Computed values

Within rev-vdW-DF2, the reaction HCOOH* → HCOO* + H* on Ru(0001) precovered with 1.3 (EtCp) per nm² (1.59 nm² cell) (remark: this method missed its lab check on clean surfaces' barriers; the clean surface's cell may differ in width) is found to have a transition-state destabilization relative to the clean surface, both energies referenced to the gas (positive = less stable) of -0.08 eV. the reaction RhCl(CO)2* → RhCl(CO)* + CO* on Rh(111) precovered with 7.9 CO per nm² (1.01 nm² cell) was studied in r2SCAN+rVV10//rev-vdW-DF2 (remark: the same calculation in rev-vdW-DF2 missed its lab check on clean surfaces' barriers; the slab's lower magnetic state isn't used), where its transition-state destabilization relative to the clean surface, both energies referenced to the gas (positive = less stable) equals 1.29 eV. the reaction MoCl5* → MoCl4* + Cl* on Mo(110) precovered with 23.2 B per nm² (1.12 nm² cell) was studied in r2SCAN+rVV10//rev-vdW-DF2 (remark: the same calculation in rev-vdW-DF2 missed its lab check on clean surfaces' barriers; the clean surface's value is doubtful; the saddle is mainly another motion than the bond's breaking; it binds differently on the clean surface; further bonds break past the saddle), where its transition-state destabilization relative to the clean surface, both energies referenced to the gas (positive = less stable) equals 5.56 eV.